Calculated properties

GaI (Cmcm) by r²SCAN+rVV10 => mean atomic volume 34.7 Å3/atom